TlAsTeO6 (space group #149) by HSE06 hybrid DFT => computed minimum direct band gap 3.47 eV, computed band gap in the presence of spin-orbit coupling 3.20 eV, computed spin-orbit-corrected direct band-gap energy 3.44 eV
Cs2MgU2Se6 (space group #12) by HSE06 hybrid DFT => computed minimum direct band gap 2.06 eV
Ca2CoRh2 (space group Immm) by r2SCAN meta-GGA => principal component of the electric field gradient at the calcium site -3.22 ×10²¹ V/m², EFG asymmetry (Ca) 0.48, magnitude of e²qQ/h at the Ca site 3.18 MHz, max. NQR freq. (Ca) 0.665 MHz, principal component of the electric field gradient at the cobalt site 4.99 ×10²¹ V/m², EFG asymmetry (Co) 0.53
K2VS2F (space group #164) by r2SCAN meta-GGA => ΔH_f -1.86 eV atom⁻¹